crystal  symmetry  system  functional  remark  result
BaMgAg2In (100)  I-4m2  9.0 Å thick film  r2SCAN+SOC  doubtful: it includes the strain energy of another functional's geometry  surface energy 0.70 J/m²
cesium tetrafluoroarsenite (CsAsF4)  C2  (100) slab, 11.4 Å thick film  DFT (PBEsol)  -  ionization energy 6.86 eV
Fe2CuAl3  -  (110) surface slab, with a thickness of about 8 Å  PBEsol+DMFT  -  computed band gap 0.00 eV
Sb5Se8 (001)  F-43m  5.8 Å thick film  r2SCAN+D4+SOC  -  density of states within about 0.2 eV of the Fermi level 0.350 states/eV per atom